First-principles data

| compound | system | method | result |
|---|---|---|---|
| second intermediate in the aqueous cleavage of the Si-O bond of SiF3-OAl(OH)2(H2O) (a cluster model of a silicate of Al) by HF with H3O⁺ | 3 further explicit waters, etchant at 1 mol/L, its parts already together, associative path; at this point: adduct | B3LYP-D4/C-PCM | Si–O_LG distance (LG: leaving group) 1.707 Å |
| second transition state in the aqueous cleavage of the Si-O bond of Si(NH2)(OH)2-OSiH3 (a cluster model of silicon oxynitride) by two HF | 3 further explicit waters, etchant at 1 mol/L, its parts already together, associative path; at this point: Si-F forms and 3 H transfers | B3LYP-D4/C-PCM | Si–O_LG distance (LG: leaving group) 1.695 Å; magnitude of the imaginary vibrational frequency 218 cm-1; forming Si–F bond distance 2.191 Å; angle between the incoming and leaving groups at the reaction center 170 deg |
| the first transition state in the aqueous cleavage of the Si-O bond of SiF-O at a corner of the cube Si8O12, whose other corners bear H (a cluster model of SiO2) by F⁻ | 3 further explicit waters, etchant at 1 mol/L, associative path; at this point: Si-F forms | B3LYP-D4/C-PCM | Si–O_LG distance (LG: leaving group) 1.619 Å; magnitude of the imaginary vibrational frequency 166 cm-1; forming Si–F bond distance 2.302 Å; angle between the incoming and leaving groups at the reaction center 80 deg |
| first transition state in the aqueous cleavage of the Si-O bond of Si(OH)2-O in the ring Si(OH)2O(SiH2O)3 (a cluster model of SiO2) by OH⁻ with N(CH3)4⁺ | 3 further explicit waters, etchant at 1 mol/L, its parts already together, associative path; at this point: Si-O forms and H transfer | B3LYP-D4/C-PCM | Si–O_LG distance (LG: leaving group) 1.673 Å; magnitude of the imaginary vibrational frequency 169 cm-1; forming Si–O bond distance 2.448 Å; angle between the incoming and leaving groups at the reaction center 175 deg |
| fourth intermediate in the aqueous cleavage of the Si-O bond of SiF3-OSi(OH)3 (a cluster model of SiO2) by H3PO4 | 4 further explicit waters, etchant at 1 mol/L, associative path; at this point: adduct | B3LYP-D4/C-PCM | Si–O_LG distance (LG: leaving group) 2.012 Å |
| fourth transition state in the aqueous cleavage of the Si-O bond of SiF3-OHf(OH)3 (a cluster model of a silicate of Hf) by OH⁻ | 3 further explicit waters, etchant at 1 mol/L, associative path; at this point: Si-O breaks | B3LYP-D4/C-PCM | Si–O_LG distance (LG: leaving group) 2.925 Å; magnitude of the imaginary vibrational frequency 83 cm-1 |
| first transition state in the aqueous cleavage of the Si-O bond of Si(CH3)2(OH)-OH (a cluster model of a low-k organosilicate) by acid hydrolysis with H3O⁺ | 3 further explicit waters, etchant at 1 mol/L, associative path; at this point: Si-O forms and H transfer | B3LYP-D4/C-PCM | Si–O_LG distance (LG: leaving group) 1.809 Å; magnitude of the imaginary vibrational frequency 107 cm-1; forming Si–O bond distance 2.380 Å; angle between the incoming and leaving groups at the reaction center 176 deg |
| the second intermediate in the aqueous cleavage of the Si-O bond of SiF-O at a corner of the prism Si6O9, on the edge between its two triangles, whose other corners bear H (a cluster model of SiO2) by H3PO4 | 3 further explicit waters, etchant at 1 mol/L, associative path; at this point: adduct | B3LYP-D4/C-PCM | Si–O_LG distance (LG: leaving group) 1.736 Å |
| fourth transition state in the aqueous cleavage of the Si-O bond of Si(NH2)2(OH)-OSiH3 (a cluster model of silicon oxynitride) by water (helped by NH3) | 3 further explicit waters, etchant at 1 mol/L, associative path; at this point: 2 H transfers | B3LYP-D4/C-PCM | Si–O_LG distance (LG: leaving group) 1.659 Å; magnitude of the imaginary vibrational frequency 1006 cm-1 |
| intermediate in the aqueous cleavage of the Si-O bond of Si(OH)3-OB(OH)2 (a cluster model of borosilicate glass) by OH⁻ with N(CH3)4⁺ | 3 further explicit waters, etchant at 1 mol/L, its parts already together, associative path; at this point: adduct | B3LYP-D4/C-PCM | Si–O_LG distance (LG: leaving group) 1.783 Å |
| TS3 of aqueous Si-O bond cleavage in Si(OSiH3)(OH)F-OSiH3 (a SiO2 cluster model) by HF2⁻ with NH4⁺ | 3 further explicit waters, etchant at 1 mol/L, its parts already together, associative path; at this point: Si-O breaks | B3LYP-D4/C-PCM | Si–O_LG distance (LG: leaving group) 2.252 Å; magnitude of the imaginary vibrational frequency 157 cm-1 |
| intermediate in the aqueous cleavage of the Si-O bond of Si(CH3)2(OH)-OSi(OH)3 (a cluster model of a low-k organosilicate) by HO2⁻ (keeping its O-O bond) | 3 further explicit waters, etchant at 1 mol/L, associative path; at this point: adduct | B3LYP-D4/C-PCM | Si–O_LG distance (LG: leaving group) 1.689 Å |
| second transition state in the aqueous cleavage of the Si-O bond of Si(OH)2-O in the ring Si(OH)2O(SiH2O)2 (a cluster model of strained SiO2) by HO2⁻ (keeping its O-O bond) | 3 further explicit waters, etchant at 1 mol/L, associative path; at this point: Si-O breaks | B3LYP-D4/C-PCM | Si–O_LG distance (LG: leaving group) 2.301 Å; magnitude of the imaginary vibrational frequency 204 cm-1 |
| the second transition state in the aqueous cleavage of the Si-O bond of SiF3-OSiH3 (a cluster model of SiO2) by acid hydrolysis with H3O⁺ | 1 further explicit water, etchant at 1 mol/L, associative path; at this point: 2 H transfers | B3LYP-D4/C-PCM | Si–O_LG distance (LG: leaving group) 1.781 Å; magnitude of the imaginary vibrational frequency 62 cm-1 |
| first transition state in the aqueous cleavage of the Si-O bond of Si-OH at a corner of the cube Si8O12, whose other corners bear H (a cluster model of SiO2) by HF | 3 further explicit waters, etchant at 1 mol/L, associative path; at this point: Si-F forms and 2 H transfers | B3LYP-D4/C-PCM | Si–O_LG distance (LG: leaving group) 1.659 Å; magnitude of the imaginary vibrational frequency 324 cm-1; forming Si–F bond distance 1.904 Å; angle between the incoming and leaving groups at the reaction center 85 deg |
| the reactant complex of the gas-phase reaction Si(OCH3)3(CH2CH2CH3) + Si(OH)(OSiH3)3 → Si(OH)(OCH3)2(CH2CH2CH3) + Si(OCH3)(OSiH3)3 | singlet; second reactant: a molecular model of a lone silanol; surface modeled: silica | ωB97X-D3(BJ) | Si–O bond length (longer bond formed by the reaction) 3.72 Å; Mayer bond order of the longer Si-O bond formed in the reaction 0.00 |